Simulation summary

RPBE//rev-vdW-DF2 run on CH₃CH₂OH(ads) on Ru(0001) at a preadsorbed 1,5-COD coverage of 1.3 nm⁻², 1.59 nm² cell, cod: 1,5-cyclooctadiene (remark: the same calculation in rev-vdW-DF2 missed its lab check on clean surfaces; the clean surface's cell may differ in width; it binds differently on the clean surface) finished: adsorption energy difference from the bare surface (positive if weaker) = 0.20 eV
optB88-vdW//rev-vdW-DF2 run on SiH₃SiH₂SiH₂ adsorbate on Si-terminated Mo₃Si(110) bearing 8.9 Cl atoms nm⁻², periodic surface cell of 1.35 square nanometres (remark: the same calculation in rev-vdW-DF2 missed its lab check on clean surfaces; the surface itself rearranges; the layer rearranges into a higher form than its reference, and a lower one may exist; an adsorbed state may be short-lived; an adsorbate has partly split) finished: adsorption energy difference from the bare surface (positive if weaker) = 2.06 eV
rev-vdW-DF2 run on SiH₃SiH₂SiH₂ adsorbate on Si-terminated CoSi₂(111) bearing 9.0 Cl atoms nm⁻², periodic surface cell of 1.12 square nanometres (remark: this method missed its lab check on clean surfaces; the surface itself rearranges; the layer rearranges into a higher form than its reference, and a lower one may exist; a pose with a barely broken bond is lower; an adsorbed state may be short-lived; may include a further rebuilding of the surface; the clean surface was searched harder than the layer) finished: adsorption energy difference from the bare surface (positive if weaker) = 1.46 eV
optB88-vdW//rev-vdW-DF2 run on SiH(CH₃)₃ on Ir(111) in the presence of preadsorbed acac (3.1 ligands/nm²), 1.61 nm² cell, acac: acetylacetonate (remark: the same calculation in rev-vdW-DF2 missed its lab check on clean surfaces; it may split as it lands; the layer has a lower arrangement that the search missed; the search may have missed a lower arrangement of the layer; the clean surface's cell may differ in width) finished: adsorption energy difference from the bare surface (positive if weaker) = 0.06 eV
optB88-vdW//rev-vdW-DF2 run on atomic H on mixed-terminated (Al/Ni) NiAl(110) pre-dosed with 8.5 H per nm², periodic surface cell of 1.64 square nanometres (remark: the same calculation in rev-vdW-DF2 missed its lab check on clean surfaces; the clean surface's cell may differ in width) finished: adsorption energy difference from the bare surface (positive if weaker) = 0.21 eV
rev-vdW-DF2 run on NH2NH adsorbed on Rh(211) precovered with 1.7 (MeCp) per nm², 1.78 nm² cell (remark: this method missed its lab check on clean surfaces; the layer has a lower arrangement that the search missed; the clean surface was searched harder than the layer; the clean surface's cell may differ in width) finished: adsorption energy difference from the bare surface (positive if weaker) = 0.24 eV
optB88-vdW//rev-vdW-DF2 run on MoH2Cp2 adsorbed on Si-terminated tetragonal MoSi2(112) precovered with 3.6 N(CH3)2 per nm², 1.65 nm² cell (remark: the same calculation in rev-vdW-DF2 missed its lab check on clean surfaces; an adsorbed state may be short-lived; it binds differently on the clean surface) finished: adsorption energy difference from the bare surface (positive if weaker) = 0.72 eV
RPBE//rev-vdW-DF2 run on Si2H6 adsorbed on Si-terminated NbSi2(10-12) precovered with 16.3 F per nm², 1.53 nm² cell (remark: the same calculation in rev-vdW-DF2 missed its lab check on clean surfaces; the surface itself rearranges; it may split as it lands; an adsorbed state may be short-lived; the layer has a lower arrangement that the search missed; may include a further rebuilding of the surface; it binds differently on the clean surface) finished: adsorption energy difference from the bare surface (positive if weaker) = 0.32 eV